Simulation summary

r²SCAN ΔSCF gives a Zn atom (neighbours O at 1.87, 1.89 and 1.97 Å; nearest metal Ga at 2.95 Å; 2.3 Å from the defect) at an O vacancy (charge +2; the missing O was bonded to 1 In, 1 Ga and 1 Zn; nearest metals Zn at 2.3 Å, Zn at 2.8 Å, Ga at 3.0 Å, Ga at 3.0 Å and In at 3.2 Å) in amorphous InGaZnO4 (cooled at 3 K/ps) (remark: not checked against measurements; a learned potential made the glass; without the cell's charged background, about 0.2 eV higher per unit of positive charge) a Zn 2p core-level binding energy shift relative to the Zn average in the defect-free film of 1.18 eV.